Computed values

| Formula | System | Functional | Remark | Fermi energy, from the orthorhombic HfO₂ VBM, at which charge states +1 and -1 are equally stable [eV] |
|---|---|---|---|---|
| hydrogen at an interstitial site near the junction of orthorhombic-phase HfO₂(100) and amorphous SiO₂ | depth of 0.9 Å in amorphous SiO₂ from interface 1, 1 O neighbor(s) in charge state +1, 1 Si neighbor(s) in charge state -1 | HISS | one site in one model; the same calculation in HSE06 missed its lab check | 4.70 |